Simulation summary

We ran DFT-r2SCAN on a Ga atom (bonded to 5 O; 2.99 Å from the defect) at interstitial H (charge +1; as a hydroxyl; nearest metals In at 2.4 Å, Zn at 2.5 Å, Zn at 2.6 Å, In at 2.6 Å and Ga at 2.7 Å) in am-InGaZnO4 (remark: not checked against measurements; a learned potential made the glass; without the cell's charged background, about 0.2 eV higher per unit of positive charge; with the core hole its sign may differ) and found that its initial-state Ga 1s core-level binding energy shift relative to the Ga average in the defect-free film is -0.18 eV and its defect-induced initial-state shift in the Ga 1s binding energy of the same atom is 0.13 eV.
When a Ga atom (bonded to 5 O; 3.80 Å from the defect) at interstitial H (charge +1; as a hydroxyl; nearest metals Ga at 2.4 Å, Ga at 2.5 Å, Ga at 3.0 Å, Ga at 3.3 Å and Ga at 3.4 Å) in am-Ga2O3 is calculated with DFT-r2SCAN (remark: not checked against measurements; a learned potential made the glass; without the cell's charged background, about 0.2 eV higher per unit of positive charge; with the core hole its sign may differ), the initial-state Ga 1s core-level binding energy shift relative to the Ga average in the defect-free film is 0.21 eV and the defect-induced initial-state shift in the Ga 1s binding energy of the same atom is 0.38 eV.